MN15 run on In4HfTiSe6 (space group Pm) (remark: doubtful: it includes the strain energy of another functional's geometry) finished: ΔH_mix relative to In2TiSe3 (P21/m) and In2HfSe3 (P21/m) = 1.473 meV atom⁻¹